{"compound": "zinc-blende GaP", "space_group": "F-43m", "system": "S(P)–v(Ga) pair, charge -2, atom: S with 3 Ga at 2.35 Å, part of the defect", "method": "r2SCAN ΔSCF", "remark": "such values missed their lab check, which had only other elements; one k-point can split like atoms by about 0.3 eV", "ΔE_B(S 2p) relative to S_P (q = +1) [eV]": -1.44, "initial-state term of ΔE_B(S 2p) (reference: S on the P site, defect charge +1) [eV]": -1.57, "final-state component of the S 2p CLS (vs. S_P with q = +1) [eV]": 0.13}
{"compound": "wurtzite GaN", "space_group": "P63mc", "system": "B on Ga's site next to S on N's site, charge +1, atom: S with 1 B at 2.08 Å and 3 Ga at 2.27 to 2.28 Å, part of the defect", "method": "HSE06 ΔSCF on r2SCAN geometries", "remark": "such values missed their lab check, which had only other elements", "ΔE_B(S 2p) relative to S_N (q = +1) [eV]": -0.14}
{"compound": "zinc-blende ZnS", "space_group": "F-43m", "system": "Ag(Zn)–v(Zn) pair, charge -1, atom: S with 1 S at 2.15 Å and 2 Zn at 2.38 Å, 1.8 Å from the defect", "method": "HSE06 ΔSCF on r2SCAN geometries", "remark": "such values missed their lab check, which had only other elements", "E_B(S 2p) − E_B(S 2p, perfect crystal) [eV]": 0.43}
{"compound": "amorphous HfO2 on single-layer WS2", "system": "S atom (bonded to 3 W at 2.36 to 2.38 Å; 3.2 Å from the defect's centre; 1.4 Å into the monolayer WS2 from the other interface) at an S vacancy (charge -1; spin moment 1 μB; 1.5 Å into the monolayer WS2 from the interface) in a stack", "method": "r2SCAN ΔSCF on HSE06+D3(BJ) geometries", "remark": "atoms' shifts narrowly missed their lab check; one small model of the interface; the mean of any spin-split line", "E_B(S 2p, with defect) − E_B(S 2p, same atom without defect) [eV]": -0.54}
{"compound": "molybdenite (MoS2)", "space_group": "P63/mmc", "system": "Re(Mo)–v(Mo) pair, 2H polytype, at the measured lattice, charge -1, atom: S with 2 Mo at 2.34 to 2.38 Å, 2.5 Å from the defect", "method": "r2SCAN ΔSCF", "remark": "such values missed their lab check, which had only other elements", "E_B(S 2p) − E_B(S 2p, perfect crystal) [eV]": -1.52, "S 2p BE shift due to initial-state effects, relative to the perfect lattice [eV]": -1.27, "final-state relaxation contribution to the S 2p BE shift from the perfect-lattice value [eV]": -0.25}
{"compound": "amorphous Al2O3 on single-layer MoS2", "system": "S atom (bonded to 3 Mo at 2.36 to 2.37 Å; 3.2 Å from the defect's centre; 1.4 Å into the monolayer MoS2 from the other interface) at an S vacancy (charge -2; spin moment 2 μB; 1.6 Å into the monolayer MoS2 from the interface) in a stack", "method": "HSE06 ΔSCF on HSE06+D3(BJ) geometries", "remark": "atoms' shifts narrowly missed their lab check; one small model of the interface; the mean of any spin-split line", "E_B(S 2p, with defect) − E_B(S 2p, same atom without defect) [eV]": -1.10}
{"compound": "4H-SiC", "system": "Mg(Si)–S(C) pair, 4H polytype, charge 0, on the Si site with 4 C at 1.88 to 1.89 Å and the C site with 4 Si at 1.89 Å, atom: S with 3 Si at 2.15 to 2.16 Å and 1 Mg at 2.34 Å, part of the defect", "method": "HSE06 ΔSCF on r2SCAN geometries", "remark": "such values missed their lab check, which had only other elements", "ΔE_B(S 2p) relative to S_C (q = +2) [eV]": -1.33}